Crystal & Symmetry & Case & Functional & Remark & Result & experiment \\
\hline
orthorhombic ZrNbCN & Pmma, no. 51 & ε_biax = +1% in the (001) plane, all other strains zero & TM & - & reflectance at 589 nm 35.99 %; refractive index at 589 nm 2.474; extinction coefficient at 589 nm 1.842; refractive index at 193 nm 2.078; extinction coefficient at 193 nm 2.197 & - \\
cubic Cd3SbBr3 & Pm-3m, no. 221 & - & WC & - & reflectance at 589 nm 29.51 %; refractive index at 589 nm 2.881; extinction coefficient at 589 nm 1.134; refractive index at 193 nm 1.396; extinction coefficient at 193 nm 1.186 & - \\
orthorhombic Ba2CuO3 & Immm, no. 71 & - & DFT-LDA & - & reflectance at 589 nm 15.34 %; refractive index at 589 nm 2.181; extinction coefficient at 589 nm 0.431; refractive index at 193 nm 2.200; extinction coefficient at 193 nm 0.699 & - \\
orthorhombic Hf3GeO & Cmcm, no. 63 & uniaxially strained by +1.2% along [100] & GGA-PBEsol & - & reflectance at 589 nm 49.08 %; refractive index at 589 nm 3.115; extinction coefficient at 589 nm 2.746; refractive index at 193 nm 1.812; extinction coefficient at 193 nm 1.910 & - \\
rhombohedral W2RuCo3 & R-3m, no. 166 & with the lattice vectors of Nb2RuCo3 & r²SCAN & doubtful: the cells may be in different spin or electronic states, so their differences needn't come from the stated change & reflectance at 589 nm 62.59 %; refractive index at 589 nm 3.256; extinction coefficient at 589 nm 4.086 & - \\
hexagonal AgCoS2 & P63/mmc, no. 194 & with the lattice vectors of AgMnS2 & GGA-PBEsol & - & reflectance at 589 nm 43.94 %; refractive index at 589 nm 3.538; extinction coefficient at 589 nm 2.157; refractive index at 193 nm 1.459; extinction coefficient at 193 nm 1.427 & - \\
Ga2Al3B3P8 & P-6m2 & - & r2SCAN+D3(BJ) & - & reflectance at 589 nm 33.03 %; refractive index at 589 nm 2.692; extinction coefficient at 589 nm 1.565; refractive index at 193 nm 1.714; extinction coefficient at 193 nm 2.892 & - \\
tetragonal Ru4CuAl5 & P4/mmm, no. 123 & - & r²SCAN & - & reflectance at 589 nm 44.24 %; refractive index at 589 nm 2.065; extinction coefficient at 589 nm 2.328; refractive index at 193 nm 2.190; extinction coefficient at 193 nm 1.462 & - \\
tetragonal Sc2FeIn & P4/mmm, no. 123 & - & WC & - & reflectance at 589 nm 52.17 %; refractive index at 589 nm 3.664; extinction coefficient at 589 nm 2.981; refractive index at 193 nm 0.905; extinction coefficient at 193 nm 2.087 & - \\
monoclinic VCr2 & P21/m, no. 11 & with the lattice vectors of VMo2 & GGA-PBEsol & - & reflectance at 589 nm 64.25 %; refractive index at 589 nm 4.461; extinction coefficient at 589 nm 4.482; refractive index at 193 nm 0.678; extinction coefficient at 193 nm 2.432 & - \\
trigonal ordered Al0.875In0.125P & P-3m1, no. 164 & - & GGA-PBEsol & - & reflectance at 589 nm 54.98 %; refractive index at 589 nm 5.224; extinction coefficient at 589 nm 2.771; refractive index at 193 nm 0.977; extinction coefficient at 193 nm 3.015 & - \\
tetragonal TeO2F2 & P4/mmm, no. 123 & - & rMGGAC & - & reflectance at 589 nm 4.468 %; refractive index at 589 nm 1.536; extinction coefficient at 589 nm 0.000; refractive index at 193 nm 1.521; extinction coefficient at 193 nm 0.136 & - \\
monoclinic InNbP2O8 & C2/m, no. 12 & under 3 GPa & r²SCAN & doubtful: the result may have an error that comes from the set-up or the analysis & reflectance at 589 nm 11.95 %; refractive index at 589 nm 1.847; extinction coefficient at 589 nm 0.534 & - \\
SbTeSe3 & P21/m & at 6 GPa & OFR2 & - & reflectance at 589 nm 58.62 %; refractive index at 589 nm 4.649; extinction coefficient at 589 nm 3.610; refractive index at 193 nm 1.046; extinction coefficient at 193 nm 1.625 & - \\
tetragonal CsCd4Bi3 & P4/mmm, no. 123 & - & TM & - & reflectance at 589 nm 53.02 %; refractive index at 589 nm 4.170; extinction coefficient at 589 nm 2.963; refractive index at 193 nm 0.531; extinction coefficient at 193 nm 1.649 & - \\
orthorhombic HfSn2 & Cmcm, no. 63 & - & GGA-PBEsol & - & reflectance at 589 nm 58.70 %; refractive index at 589 nm 4.068; extinction coefficient at 589 nm 3.703; refractive index at 193 nm 0.884; extinction coefficient at 193 nm 2.823 & - \\
3R graphite (C) & - & +2% [0001] uniaxial strain, lateral dimensions fixed & rev-vdW-DF2 & - & reflectance at 589 nm 27.76 %; refractive index at 589 nm 2.557; extinction coefficient at 589 nm 1.227; refractive index at 193 nm 0.945; extinction coefficient at 193 nm 0.415 & unstrained C (diamond, Fd-3m): refractive index 2.41 (average index) \\
Ag3C & P6322 & on the lattice of Pd3C & GGA-PBEsol & - & reflectance at 589 nm 48.20 %; refractive index at 589 nm 2.700; extinction coefficient at 589 nm 2.675; refractive index at 193 nm 1.561; extinction coefficient at 193 nm 1.637 & - \\
rhombohedral perovskite LaCuO3 & - & uniaxially strained by -1% along [11-20] & GGA-PBEsol & - & reflectance at 589 nm 43.27 %; refractive index at 589 nm 1.383; extinction coefficient at 589 nm 2.018; refractive index at 193 nm 2.004; extinction coefficient at 193 nm 0.725 & - \\
rhombohedral KRuS3 & R-3m, no. 166 & - & rMGGAC & doubtful: the cells may differ in a second way, such as a distortion that only some of them made, so their differences needn't come from the stated change & reflectance at 589 nm 32.48 %; refractive index at 589 nm 2.373; extinction coefficient at 589 nm 1.637; refractive index at 193 nm 2.186; extinction coefficient at 193 nm 1.101 & - \\
orthorhombic Lu3FeO6 & Cmc21, no. 36 & with the lattice vectors of La3FeO6 & r²SCAN & - & reflectance at 589 nm 13.09 %; refractive index at 589 nm 2.134; extinction coefficient at 589 nm 0.000; refractive index at 193 nm 2.276; extinction coefficient at 193 nm 0.702 & - \\
Ni3AgIn5 & I-4m2 & - & GGA-PBEsol & - & reflectance at 589 nm 56.39 %; refractive index at 589 nm 2.532; extinction coefficient at 589 nm 3.279; refractive index at 193 nm 0.777; extinction coefficient at 193 nm 1.867 & - \\
rhombohedral CaYSe2 & R-3m, no. 166 & +3% isotropic strain within the (0001) plane & GGA-PBEsol & - & reflectance at 589 nm 8.414 %; refractive index at 589 nm 1.639; extinction coefficient at 589 nm 0.441; refractive index at 193 nm 1.998; extinction coefficient at 193 nm 2.034 & - \\
hexagonal WC & P63/mmc, no. 194 & - & GGA-PBEsol & - & reflectance at 589 nm 57.17 %; refractive index at 589 nm 3.990; extinction coefficient at 589 nm 3.516; refractive index at 193 nm 1.972; extinction coefficient at 193 nm 2.089 & - \\
orthorhombic Ag2HgPbS2Te2 & Aem2, no. 39 & - & GGA-PBEsol & - & reflectance at 589 nm 30.76 %; extinction coefficient at 589 nm 1.269; refractive index at 193 nm 1.548; extinction coefficient at 193 nm 1.883 & - \\
La2Cu2Au3 & C2/m & at 2 GPa & GGA-PBEsol & - & reflectance at 589 nm 54.98 %; refractive index at 589 nm 2.561; extinction coefficient at 589 nm 3.174; refractive index at 193 nm 1.393; extinction coefficient at 193 nm 1.991 & - \\
tetragonal Sr2Pt4Si3 & I-4m2, no. 119 & -1% isotropic strain within the (100) plane & r2SCAN-L & - & reflectance at 589 nm 49.09 %; refractive index at 589 nm 2.462; extinction coefficient at 589 nm 2.713; refractive index at 193 nm 1.440; extinction coefficient at 193 nm 1.509 & - \\
Cd5HgO6 & C2/m & - & r²SCAN & - & reflectance at 589 nm 21.71 %; refractive index at 589 nm 2.646; extinction coefficient at 589 nm 0.475; refractive index at 193 nm 1.918; extinction coefficient at 193 nm 1.048 & - \\
tetragonal TaRu & P4/mmm, no. 123 & uniaxially strained by +0.75% along [001] & GGA-PBEsol & - & reflectance at 589 nm 53.39 %; refractive index at 589 nm 4.293; extinction coefficient at 589 nm 2.971; refractive index at 193 nm 1.331; extinction coefficient at 193 nm 3.204 & - \\
tetragonal IrRh6In & P4/mmm, no. 123 & uniaxially strained by +1.5% along [001] & GGA-PBEsol & - & reflectance at 589 nm 76.90 %; refractive index at 589 nm 2.421; extinction coefficient at 589 nm 5.497; refractive index at 193 nm 0.967; extinction coefficient at 193 nm 1.878 & - \\
tetragonal Sr3TiFe2O9 & P4/mmm, no. 123 & - & rSCAN & - & reflectance at 589 nm 35.38 %; refractive index at 589 nm 2.774; extinction coefficient at 589 nm 1.712; refractive index at 193 nm 1.398; extinction coefficient at 193 nm 0.788 & - \\
orthorhombic Au6InSn & Cmmm, no. 65 & sheared by +1.5% between the [100] and [010] axes & GGA-PBEsol & - & reflectance at 589 nm 73.79 %; refractive index at 589 nm 1.879; extinction coefficient at 589 nm 4.515; refractive index at 193 nm 1.099; extinction coefficient at 193 nm 1.842 & - \\